Calculations on hcp Ag [P63/mmc] with PET-OMAD-S (machine-learned potential) yield a bulk modulus of 115 GPa. In the lab, Ag (Fm-3m) shows a bulk modulus of 103.6 GPa.

With DFT-PBEsol, we obtain for rhombohedral Nb4N3 [R-3m, no. 166] a bulk modulus of 288 GPa.

Calculations on tetragonal Ca2SeH2 [I4/mmm, no. 139] with PET-OMAD-S (machine-learned potential) (remark: without LO-TO splitting) yield a top optical phonon of 1009 cm⁻¹.

Calculations on rocksalt gallium mononitride (under biaxial strain of +3% in the (110) plane) with DFT-PBEsol (remark: doubtful: two programs disagree under PBEsol) yield a lowest optical phonon at the zone centre (negative if imaginary) of -32.98 cm⁻¹.

Calculations on orthorhombic CrRh [Pmma, no. 51] (at a pressure of 4 GPa) with DFT-PBEsol yield a density of states within about 0.2 eV of the Fermi level of 0.974 states/eV per atom and a mean Fermi velocity of 3.588 10⁵ m/s.

Calculations on trigonal Al3As2Bi [P3m1, no. 156] with PET-OMat-S+D3(BJ) (machine-learned potential) yield a volume of 25.6 Å³ per atom.

Calculations on cubic ZnNbCu4 [F-43m, no. 216] with PET-OMat-S (machine-learned potential) (remark: without LO-TO splitting) yield a top optical phonon of 359 cm⁻¹.

With DFT-r2SCAN, we obtain for trigonal zinc silicon nitride (ZnSiN2) [P3m1, no. 156] a lattice constant a of 3.044 Å, a lattice constant c of 5.221 Å, a density of 4.814 g/cm³, a mean distance to the nearest neighbour of 1.776 Å, a shortest distance from Si to its first shell of neighbours of 1.644 Å and a longest distance from Si to its first shell of neighbours of 1.644 Å.

With DFT-PBEsol, we obtain for Ag2ZnSiSe2S2 [C2] a theoretical band gap of 1.15 eV.

With optB86b-vdW, we obtain for Al3Zn2Sn [P4/mmm] (remark: doubtful: it includes the strain energy of another functional's geometry) an energy of formation of 0.11 eV per atom.

With rVV10, we obtain for PdPt2Se6 [R-3] an energy of formation of -0.32 eV per atom.

Calculations on rhombohedral CaHgI2 [R-3m, no. 166] (under biaxial strain of +1.5% in the (11-20) plane) with r²SCAN0 yield a theoretical smallest direct gap of 5.181 eV.

Calculations on rhombohedral Zr2VGa3 [R-3m, no. 166] with DFT-HSE06 (remark: without LO-TO splitting) yield a top optical phonon of 368 cm⁻¹.

With DFT-r2SCAN, we obtain for rhombohedral NaH3N3C3O3Cl [R3m, no. 160] (under biaxial strain of -1.5% in the (0001) plane) a lattice constant a of 7.939 Å, a lattice constant c of 10.22 Å, a density of 1.675 g/cm³, a mean distance to the nearest neighbour of 1.278 Å, a shortest distance from N to its first shell of neighbours of 1.028 Å and a longest distance from N to its first shell of neighbours of 1.028 Å.

With DFT-r2SCAN, we obtain for monoclinic Sc2Ag2AlIn [Pm, no. 6] a volume of 19.8 Å³ per atom.

With r²SCAN+SOC, we obtain for cubic Cd4LaY [F-43m, no. 216] an energy of formation of -0.36 eV per atom.

With DFT-PBEsol, we obtain for tetragonal Sc3ZnAl2 [P4/mmm, no. 123] (under biaxial strain of -1.5% in the (110) plane) a volume of 18.1 Å³ per atom.

With DFT-HSE06, we obtain for trigonal Ta2Nb3VC3 [P3m1, no. 156] an energy of formation of -0.67 eV per atom.

With PBEsol+DMFT, we obtain for tetragonal Pd4PtAg4 [I4/mmm, no. 139] (uniaxial strain ∥ [001]: -1%) a theoretical band gap of 0.00 eV.

With r²SCAN+rVV10, we obtain for trigonal Sr3Hf2PbO9 [P-3m1, no. 164] a hole mass (harmonic mean over directions) of 1.250 m_e.

With HSE06+D3(BJ), we obtain for trigonal Rh3P3I5Cl [P31m, no. 157] a volume of 23.5 Å³ per atom.

With DFT-HSE06, we obtain for triclinic GaS2 [P1, no. 1] (remark: doubtful) a volume of 23.9 Å³ per atom.

With MACE-MPA-0 (machine-learned potential), we obtain for monoclinic In2Al2PSbAs2 [Pm, no. 6] an energy of formation of -0.29 eV per atom.

With DFT-HSE06, we obtain for orthorhombic Sc2TiSe4 [Cmmm, no. 65] (at the lattice parameters of Sc2HfSe4) a density of states within about 0.2 eV of the Fermi level of 0.250 states/eV per atom, a spin polarisation near the Fermi level of 31.43 % and a largest spin moment on one atom of 1.044 μB.